r²SCAN run on ZnHf2Se4 [Fd-3m, no. 227] finished: formation energy = -1.21 eV per atom